Calculated properties

When Ge4SSe3 [Pm] is calculated with r2SCAN+rVV10, the formation enthalpy is -0.24 eV/atom.